monoclinic Mn2FeSbO6 in P21/c was studied in r²SCAN+U, where its maximum spin moment within an atomic sphere equals 4.20 μ_B and its energy of the lowest competing magnetic order relative to the lowest altermagnetic order equals -2.4 meV per magnetic atom.
Within r²SCAN+U+rVV10, monoclinic RbFe2Br6 in C2 is found to have a maximum spin moment within an atomic sphere of 3.86 μ_B and an energy of the lowest competing magnetic order relative to the lowest altermagnetic order of -1.3 meV per magnetic atom.